{"compound": "AuZn₅", "space_group": "Cmmm", "method": "WC", "density of states within about 0.2 eV of the Fermi energy [states/eV per atom]": 0.265}
{"compound": "L12 Cu₃Pd", "space_group": "Pm3̄m", "system": "+1.5% [110] uniaxial strain", "method": "WC", "remark": "doubtful: the k-mesh, or the interpolation on it, may be too coarse", "density of states within about 0.2 eV of the Fermi energy [states/eV per atom]": 0.367, "average Fermi velocity [10⁵ m/s]": 7.033}